DFT results

According to r²SCAN+rVV10, CdBe4Te5 in #119 has a ΔHf of -0.44 eV atom⁻¹.